L12 MnNi<sub>3</sub> (Pm-3m, #221), dilute Si impurity; r²SCAN (remark: it replaces Mn); heat of solution at saturation 0.11 eV; change of volume -3.4 Å³ per solute atom